DFT results

YbSiO3 [C2/c] by r2SCAN meta-GGA => bulk modulus B0 91 GPa
YZrN2 [R-3m] by r2SCAN meta-GGA => bulk modulus B0 214 GPa
MgSc7In8Te16 [C2/m] by r2SCAN meta-GGA => bulk modulus B0 36 GPa
TlAg3Al4O12 [Im-3] by r2SCAN meta-GGA => bulk modulus B0 215 GPa
ZnAl4As4Te [Cmc2_1] by r2SCAN meta-GGA => bulk modulus B0 69 GPa
Ru3Pt2 [R-3m] by r2SCAN meta-GGA => bulk modulus B0 303 GPa
Zn2InGaSb2Te2 [P1] by r2SCAN+rVV10 => bulk modulus B0 49 GPa
WO2 [P42/mnm] by r2SCAN+U => bulk modulus B0 260 GPa
Co2TeO6 [P321] by r2SCAN+U => bulk modulus B0 185 GPa
MgZn3S4 [P-43m] by r2SCAN+rVV10 => bulk modulus B0 75 GPa
NdBiO3 [P4/nmm] by r2SCAN+U => bulk modulus B0 49 GPa
Lu4BiSb3 [Pm-3m] by r2SCAN+rVV10 => bulk modulus B0 68 GPa
TaCu3Po4 [P-43m] by r2SCAN+rVV10 => bulk modulus B0 36 GPa
Ca3Hf7C7O3 [P4/mmm] by r2SCAN meta-GGA => bulk modulus B0 190 GPa
Au7Al4S10 [Ibam] by r2SCAN meta-GGA => bulk modulus B0 25 GPa
Ru2AlSi [P4/mmm] by r2SCAN meta-GGA => bulk modulus B0 253 GPa
Pd2PtAl6 [P1] by r2SCAN meta-GGA => bulk modulus B0 121 GPa
hexagonal zirconium(II) oxide [P-62m] by r2SCAN meta-GGA => bulk modulus B0 211 GPa
Cu2MgSiSe3S [Cm] by r2SCAN meta-GGA => bulk modulus B0 70 GPa
NiAl5O9 [Cc] by r2SCAN+U => bulk modulus B0 247 GPa
Ca2GeSiN4 [I-4] by r2SCAN+rVV10 => bulk modulus B0 140 GPa
tritin tetraoxide [P2_1/c] by r2SCAN meta-GGA => bulk modulus B0 35 GPa
HgZnSe2 [Pna2_1] by r2SCAN+rVV10 => bulk modulus B0 60 GPa
ScTiC [R-3m] by r2SCAN meta-GGA => bulk modulus B0 111 GPa